Calculations on polar o-Hf$_{0.75}$Zr$_{0.25}$O$_2$ with 3.12% of the cations replaced by Ge (0 GPa, Hf$_{23}$Zr$_8$GeO$_{64}$ quasirandom supercell, single configuration, single domain, 1-axis on the long axis, 3-axis on the polarization vector as defined from cubic fluorite) with r2SCAN+rVV10 yield an electronic (clamped-ion) part of the piezoelectric coefficient e33 of 0.61 C/m2, an e33 (internal-strain contribution) of -2.17 C/m2 and a clamped-ion component C33 of the elastic tensor of 450 GPa.

With r2SCAN+rVV10, we obtain for HfO$_2$:(Sr,Nb) in the polar Pca2₁ phase, on 6.25% and 12.5% of cation sites respectively (0 GPa, Hf$_{26}$Nb$_4$Sr$_2$O$_{64}$ quasirandom supercell, single configuration, single domain, 1-axis on the long axis, 3-axis on the polarization vector as defined from cubic fluorite) an electronic (clamped-ion) part of the piezoelectric coefficient e33 of 0.60 C/m2, an e33 (internal-strain contribution) of -1.80 C/m2 and a clamped-ion component C33 of the elastic tensor of 446 GPa.